Task: estimate the r2SCAN result for K [Fm-3m].
Answer: electronic DOS at the Fermi energy 0.73 per eV per atom

Task: estimate the r2SCAN result for Ag<sub>6</sub>Zn<sub>5</sub>Sn [P2/m].
Answer: electronic DOS at the Fermi energy 0.25 per eV per atom

Q: What does r2SCAN give for CoRh<sub>4</sub>Ir<sub>5</sub> [P4/mmm]?
A: The electronic DOS at the Fermi energy is 1.07 per eV per atom.

Q: What does r2SCAN give for YMgRh<sub>4</sub>In<sub>2</sub> [P4/mmm]?
A: The electronic DOS at the Fermi energy is 0.23 per eV per atom.

Task: estimate the r2SCAN result for ZnGa<sub>5</sub>Bi [P4/mmm].
Answer: electronic DOS at the Fermi energy 0.37 per eV per atom

Q: What does r2SCAN give for Ta<sub>2</sub>NbCo<sub>9</sub> [R-3m]?
A: The electronic DOS at the Fermi energy is 0.74 per eV per atom.

Task: estimate the r2SCAN result for HfCoRhZn [F-43m].
Answer: electronic DOS at the Fermi energy 0.28 per eV per atom

Task: estimate the r2SCAN result for Sr2Au3Zn6 [P-62m].
Answer: electronic DOS at the Fermi energy 0.39 per eV per atom

Q: What does r2SCAN give for LaMg4Pt2 [P42/mnm]?
A: The electronic DOS at the Fermi energy is 0.49 per eV per atom.

Task: estimate the r2SCAN result for BaMg<sub>2</sub>ZnGe [I4mm].
Answer: electronic DOS at the Fermi energy 0.37 per eV per atom

Q: What does r2SCAN give for V<sub>3</sub>Fe<sub>5</sub> [Cmmm]?
A: The electronic DOS at the Fermi energy is 0.61 per eV per atom.

Q: What does r2SCAN give for CrMnAl24 [C2/m]?
A: The electronic DOS at the Fermi energy is 0.25 per eV per atom.

Task: estimate the r²SCAN+rVV10 result for Tl<sub>4</sub>PoSe<sub>5</sub> [I4/m].
Answer: electronic DOS at the Fermi energy 0.49 per eV per atom

Task: estimate the r2SCAN result for YZr<sub>3</sub>Zn<sub>8</sub> [P3m1].
Answer: electronic DOS at the Fermi energy 0.51 per eV per atom

Q: What does r2SCAN give for La4C2N5 [C2/m]?
A: The electronic DOS at the Fermi energy is 0.25 per eV per atom.

Task: estimate the r2SCAN result for Sc4SnGeC2 [P-6m2].
Answer: electronic DOS at the Fermi energy 0.22 per eV per atom

Task: estimate the r²SCAN+rVV10 result for BaAg2SbTe4 [I222].
Answer: electronic DOS at the Fermi energy 0.51 per eV per atom

Q: What does r2SCAN give for Sr<sub>2</sub>MgIr<sub>4</sub>Ga<sub>3</sub> [P-4m2]?
A: The electronic DOS at the Fermi energy is 0.29 per eV per atom.

Q: What does r2SCAN give for α-MgPd<sub>3</sub>?
A: The electronic DOS at the Fermi energy is 0.94 per eV per atom.

Task: estimate the r2SCAN result for Ba<sub>7</sub>RhAu<sub>4</sub> [Cm].
Answer: electronic DOS at the Fermi energy 0.68 per eV per atom

Q: What does r2SCAN give for Co<sub>2</sub>Ge [P4/nmm]?
A: The electronic DOS at the Fermi energy is 0.70 per eV per atom.

Task: estimate the r2SCAN result for Mg<sub>5</sub>Sn<sub>2</sub> [Ibam].
Answer: electronic DOS at the Fermi energy 0.36 per eV per atom

Q: What does r²SCAN+rVV10 give for Ce2AgBr8 [C2/m]?
A: The electronic DOS at the Fermi energy is 0.91 per eV per atom.

Task: estimate the r2SCAN result for Y2NiAg [P21/m].
Answer: electronic DOS at the Fermi energy 0.63 per eV per atom

Q: What does r2SCAN give for Sc<sub>3</sub>RhPd<sub>2</sub>Sn<sub>3</sub> [P-62m]?
A: The electronic DOS at the Fermi energy is 0.29 per eV per atom.

Q: What does r2SCAN give for MgCo<sub>2</sub>IrC [P4/mmm]?
A: The electronic DOS at the Fermi energy is 0.28 per eV per atom.

Q: What does r2SCAN give for Pd<sub>3</sub>Zn<sub>10</sub> [Cm]?
A: The electronic DOS at the Fermi energy is 0.26 per eV per atom.

Task: estimate the r2SCAN result for YCoIn<sub>4</sub> [Pmma].
Answer: electronic DOS at the Fermi energy 0.21 per eV per atom

Task: estimate the r²SCAN+rVV10 result for HgCd<sub>4</sub>Po<sub>5</sub> [R3m].
Answer: electronic DOS at the Fermi energy 0.005 per eV per atom

Task: estimate the r2SCAN result for SrNi10P6 [Pnma].
Answer: electronic DOS at the Fermi energy 0.49 per eV per atom

Q: What does r²SCAN+rVV10 give for La<sub>3</sub>BiNTe [P2<sub>1</sub>/m]?
A: The electronic DOS at the Fermi energy is 0.48 per eV per atom.

Task: estimate the r2SCAN result for ScPtSi [P-62m].
Answer: electronic DOS at the Fermi energy 0.39 per eV per atom